DFT results

Task: estimate the hybrid DFT (HSE06) result for the Ti-H pair (Ti$_{Hf}$–H$_{i}$) in ferroelectric orthorhombic hafnium(IV) oxide (charge 0, spin 1/2, about C1 symmetry, nucleus: Hf with 7 O at 2.04 to 2.23 Å, 3.32 Å from the atom with the most spin) (remark: hardly checked against measurements for such a metal; the electron may be partly the host's own; the isotropic part lacks core polarization).
Answer: ¹⁷⁷Hf principal hyperfine coupling constant (smallest in magnitude) 6.52 MHz, intermediate-magnitude principal value of the ¹⁷⁷Hf hyperfine tensor 6.87 MHz and largest-magnitude principal value of the ¹⁷⁷Hf hyperfine tensor 7.13 MHz